First-principles data

[vdW-DF] InHf₂C (R3m, No. 160), (112̄0)-oriented surface, film 8.2 angstroms in thickness: work function Φ = 3.01 eV
[PBEsol] NiRhScY (F4̄3m, No. 216): DOS within ~0.4 eV of EF = 0.619 states/eV per atom
[HSE06] scheelite-type ZrSiO₄, C_{O} defect, on 1 of 16 sublattice sites: a-axis length = 4.767 angstrom, lattice constant c = 10.52 angstrom, average nearest-neighbor distance at the doped site = 1.797 angstrom, volume change per atom = 1.859 %
[HSE06] AuAg5Zn6 (Cmmm): DOS within ~0.4 eV of EF = 0.216 states/eV per atom